compound	space group	system	theory	surface formation energy [J m-2]
(11-20) HfSiC2 surface	R3m	8.3 Å thick	PBE	1.45
(001) CaMgO4 surface	P21/c	5.2 Å thick	PBEsol	0.70
In2PAs	R-3m	(11-20) surface, 9.8 Å film	PBEsol	0.71
(110) Al2PAs surface	Pmn21	3.4 Å thick	PET-OMat-S (machine-learned potential)	0.56